compound, system, theory, remark, "ΔΔE_TS (covered − clean, each vs. gas phase) [eV]"
reaction Ir(CH2CHCH2)(CH2CCH2)* → Ir(CH2CHCH2)* + CH2CCH2* on Si-terminated IrSi(011) (axes b < a < c) precovered with 15.3 Si per nm², 1.57 nm² surface supercell, optB88-vdW//rev-vdW-DF2, the same calculation in rev-vdW-DF2 missed its lab check on clean surfaces' barriers; the saddle has no imaginary mode on a rigid slab; the surface itself rearranges; the layer is metastable; the saddle is mainly another motion than the bond's breaking; it binds differently on the clean surface, -0.64
the reaction HCl* → Cl* + H* on Si-terminated NbSi2(10-12) precovered with 5.2 Cl per nm², 1.53 nm² cell, r2SCAN+rVV10//rev-vdW-DF2, the same calculation in rev-vdW-DF2 missed its lab check on clean surfaces' barriers; the clean surface's value is doubtful, 0.17
reaction Ru(acac)2(CO)2* → Ru(acac)(CO)2* + acac* on Ru(10-15) precovered with 5.9 Si per nm², "1.69 nm² cell, acac: acetylacetonate", rev-vdW-DF2, this method missed its lab check on clean surfaces' barriers; the clean surface was searched harder than the layer; DFT didn't follow the whole path; the clean surface's value is doubtful; it binds differently on the clean surface, 2.23
the reaction Ti(N(CH3)2)2Cl2* → Ti(N(CH3)2)Cl2* + N(CH3)2* on Si-terminated C54-TiSi2(111) precovered with 7.3 CH3 per nm², 1.36 nm² cell, rev-vdW-DF2, "this method missed its lab check on clean surfaces' barriers; the layer has a lower arrangement that the search missed; the surface itself rearranges; counts from the reactant's rearranged layer; the top may be too high, as its layer is in a higher form than the reactant's; may include a further rebuilding of the surface; a lower path, on which other bonds change too, may exist; it binds differently on the clean surface", 4.25
the reaction Si3H8* → SiH3SiH2SiH2* + H* on Si-terminated CoSi2(111) precovered with 1.3 iPr-amd per nm², "1.49 nm² cell, iPr-amd: N,N'-diisopropylacetamidinate", RPBE//rev-vdW-DF2, the clean surface's cell may differ in width; the clean surface's value is doubtful, 1.19
reaction MoH2Cp2* → MoH2(cyclo[CCHCHCHCH])(Cp)* + H* on Si-terminated tetragonal MoSi2(112) precovered with 3.0 (Cp) per nm², 1.65 nm² surface supercell, r2SCAN+rVV10//rev-vdW-DF2, the same calculation in rev-vdW-DF2 missed its lab check on clean surfaces' barriers; the search may have missed a lower arrangement of the layer; it binds differently on the clean surface, 0.32
surface reaction SiH3N(CH3)2_ad → SiH2N(CH3)2_ad + H_ad on Si-terminated WSi2(112) (tetragonal phase) in the presence of 18.5 coadsorbed W per nm², 1.24 nm² surface supercell, RPBE//rev-vdW-DF2, the saddle has no imaginary mode on a rigid slab; the layer is metastable; it binds differently on the clean surface, -2.71
reaction HF* → F* + H* on Al/Ir-terminated IrAl(110) precovered with 11.7 F per nm², 1.02 nm² surface supercell, optB88-vdW//rev-vdW-DF2, "the same calculation in rev-vdW-DF2 missed its lab check on clean surfaces' barriers; the layer has a lower arrangement that the search missed; the surface itself rearranges; counts from the reactant's rearranged layer; the top may be too high, as its layer is in a higher form than the reactant's; may include a further rebuilding of the surface", 0.35